Crystal, Space group, System, Method, Remark, Maximum host-atom displacement Δr_max [angstrom]
Pd5AuIn6, P2/m, "neutral point defect C(i), periodic cell with 24 atoms", r2SCAN meta-GGA, -, 0.504
BaMgZn2Al2, P-3m1, "neutral Zn interstitial, 24-atom cell", r2SCAN meta-GGA, -, 0.948
V2W, I4/mmm, "neutral O interstitial, 27-atom cell", r2SCAN meta-GGA, -, 0.345
AlBAs2, P1, "neutral point defect H(i), periodic cell with 24 atoms", r2SCAN meta-GGA, -, 0.300
Cs2ZrO3, Cmcm, "neutral H interstitial, 36-atom cell", r2SCAN meta-GGA, -, 0.218
CsInF3, R-3, "neutral point defect He(i), periodic cell with 30 atoms", r2SCAN meta-GGA, -, 0.479
NbSn5, Pmma, "neutral O interstitial, 24-atom cell", r2SCAN meta-GGA, -, 0.339
InGa2P3, P3m1, "neutral point defect H(i), periodic cell with 36 atoms", r2SCAN meta-GGA, -, 0.496
CrFe4Ir, F-43m, "neutral point defect O(i), periodic cell with 24 atoms", DFT (PBEsol), doubtful: a label or description may not fit the structure that was computed, 0.763
MgCu2-type YbFe2, -, "neutral point defect V(Yb), periodic cell with 24 atoms", r2SCAN meta-GGA, -, 0.581
Hf3C2Si, P63/mmc, "neutral point defect B(i), periodic cell with 36 atoms", r2SCAN meta-GGA, -, 0.149
RaSnF6, R-3, "neutral point defect He(i), periodic cell with 24 atoms", HSE06 hybrid DFT, -, 0.301
Fe2ZrO5, Cmcm, "neutral point defect O(i), periodic cell with 48 atoms", r2SCAN meta-GGA, -, 0.733
Ni6AgS8, R-3, "neutral point defect S(i), periodic cell with 30 atoms", r2SCAN meta-GGA, -, 1.438
Ru3CuAl4, Pmmm, "neutral Cu vacancy, 32-atom cell", r2SCAN meta-GGA, -, 0.105
ZrNb2Fe9, R-3m, "neutral point defect N(i), periodic cell with 36 atoms", DFT (PBEsol), -, 0.280